Computed values

| crystal | symmetry | method | result |
|---|---|---|---|
| Sn$_{2}$PbGeSe$_{8}$ | P2/m | rVV10 | mean distance from Sn to its 6 nearest neighbours 2.840 Å; mean distance from Pb to its 6 nearest neighbours 2.939 Å |
| Sr2SnPbO6 | Cm | HSE06 | mean distance from Sn to its 6 nearest neighbours 2.094 Å; mean distance from Pb to its 6 nearest neighbours 2.203 Å |
| Sr2SnPbBr8 | C2/m | r2SCAN+rVV10 | mean distance from Sn to its 6 nearest neighbours 3.000 Å; mean distance from Pb to its 6 nearest neighbours 3.042 Å |
| Al$_{2}$SnGeSe$_{3}$S | Cm | r²SCAN | mean distance from Sn to its 6 nearest neighbours 3.071 Å; mean distance from Ge to its 6 nearest neighbours 2.958 Å |
| SnSiGe$_{2}$S$_{4}$Se$_{4}$ | C2/m | rVV10 | mean distance from Sn to its 6 nearest neighbours 2.607 Å; mean distance from Si to its 6 nearest neighbours 2.412 Å |